First-principles data

When the reaction Hf(NO3)4 → HfN4O12* (with its ring open) at a full inhibitor layer of aniline (bound by aniline → C6H6N* + ½ H2; 2.0 per nm²) on clean W(110) (1.48 nm² of surface per supercell) is calculated with r2SCAN+rVV10 (remark: not checked against measurements; from a constrained structure, not a true saddle), the transition-state energy (relative to the separated reactants) is -3.95 eV.
We ran optB88-vdW//r2SCAN+rVV10 on the reaction N-H* + RuCpEt(CO)2 → N-RuEt(CO)2* + CpH (RuCpEt(CO)2 = dicarbonyl(cyclopentadienyl)(ethyl)ruthenium) at a full inhibitor layer of acetic acid (bound by AcOH + NH2* → C2H3O2* + NH3; 4.3 per nm²) on amorphous Si$_3$N$_4$ surface with 4.3 NH$_2$ nm⁻² and 4.3 NH nm⁻² (1.16 nm² of surface per supercell) (remark: not checked against measurements; its edge-sharing tetrahedra may be unusually reactive; one patch of a glass that a learned potential made; the slab has a lower form) and found that its transition-state energy (relative to the separated reactants) is 1.79 eV, its activation barrier (from the adsorbed state) is 2.83 eV, its shift of the transition-state energy by the inhibitor (inhibited less uninhibited surface, each at its best site) is 1.17 eV, its reaction energy (from the separated reactants to the adsorbed products) is 0.88 eV and its reaction energy (from the separated reactants to the separated products) is 1.27 eV.
We ran rev-vdW-DF2//r2SCAN+rVV10 on the reaction [C4H12NSi]* + Ru(C6H6)(chd) → [C4H12NSi]Ru(C6H6)* + chd (Ru(C6H6)(chd) = (benzene)(1,3-cyclohexadiene)ruthenium) at a full inhibitor layer of bis(dimethylamino)dimethylsilane (bound by SiMe2(NMe2)2 + H* → SiC4H12N* + C2H7N; 2.1 per nm²), less one molecule per cell, on amorphous SiO2 with 4.1 OH per nm² (1.45 nm² cell) (remark: not checked against measurements; a spectator ligand has slipped on or left its metal; an unconfirmed saddle; one patch of a glass that a learned potential made; the reference layer relaxed to a lower form; the slab has a lower form) and found that its transition-state energy (relative to the separated reactants) is 1.95 eV and its activation barrier (from the adsorbed state) is 2.66 eV.
When the reaction HfCl4 → HfCl3* + Cl* at a full inhibitor layer of diethyl sulfide (bound by Et2S → C2H5S* + C2H5*; 2.5 per nm²), less one molecule per cell, on clean Ru(0001) (1.57 nm² of surface per supercell) is calculated with rev-vdW-DF2//r2SCAN+rVV10 (remark: not checked against measurements; an unconfirmed saddle), the transition-state energy (relative to the separated reactants) is -2.17 eV, the activation barrier (from the adsorbed state) is 0.27 eV and the shift of the transition-state energy by the inhibitor (inhibited less uninhibited surface, each at its best site) is 0.15 eV.
When the reaction [C4H9O3P]H* + MoOCl4 → [C4H9O3P]MoOCl3* + HCl at a full inhibitor layer of butylphosphonic acid (bound by BuPO3H2 → PC4H10O3* + ½ H2; 5.9 per nm²), less one molecule per cell, on clean Mo(110) (1.54 nm² of surface per supercell) is calculated with rev-vdW-DF2//r2SCAN+rVV10 (remark: not checked against measurements; from a constrained structure, not a true saddle; its electronic state is in doubt; the reference layer relaxed to a lower form), the transition-state energy (relative to the separated reactants) is 1.28 eV.
When the reaction [C6H6N]* + GaMe3 → Me* + [C6H6N]GaMe2 (GaMe3 = trimethylgallium) at a full inhibitor layer of aniline (bound by aniline + OH* → C6H6N* + H2O; 4.5 per nm²) on amorphous Al$_2$O$_3$ with 7.2 OH/nm² (1.11 nm² of surface per supercell) is calculated with optB88-vdW//r2SCAN+rVV10 (remark: not checked against measurements; from a constrained structure, not a true saddle; one patch of a glass that a learned potential made; the slab has a lower form), the transition-state energy (relative to the separated reactants) is 1.90 eV and the activation barrier (from the adsorbed state) is 2.41 eV.
We ran r2SCAN+rVV10 on the reaction [C11H19O2]* + HfCp(NMe2)3 → NMe2* + [C11H19O2]Hf(C5H5)(NMe2)2* (HfCp(NMe2)3 = (cyclopentadienyl)tris(dimethylamido)hafnium) at a full inhibitor layer of 2,2,6,6-tetramethyl-3,5-heptanedione (enol) (bound by Hthd + OH* → C11H19O2* + H2O; 1.7 per nm²), less one molecule per cell, on amorphous HfO2 with 6.7 OH per nm² (1.19 nm² cell) (remark: not checked against measurements; from a constrained structure, not a true saddle; one patch of a glass that a learned potential made) and found that its transition-state energy (relative to the separated reactants) is 1.49 eV and its activation barrier (from the adsorbed state) is 2.63 eV.
When the reaction O-H* + HfCl4 → O-HfCl3* + HCl at a full inhibitor layer of acetylacetone (enol) (bound by Hacac + OH* → C5H7O2* + H2O; 2.0 per nm²) on amorphous TiO2 with 4.1 OH per nm² (1.46 nm² cell) is calculated with r2SCAN+rVV10 (remark: not checked against measurements; one patch of a glass that a learned potential made), the transition-state energy (relative to the separated reactants) is -1.15 eV, the activation barrier (from the adsorbed state) is 0.78 eV, the shift of the transition-state energy by the inhibitor (inhibited less uninhibited surface, each at its best site) is 0.32 eV, the reaction energy (from the separated reactants to the adsorbed products) is -1.44 eV and the reaction energy (from the separated reactants to the separated products) is -0.99 eV.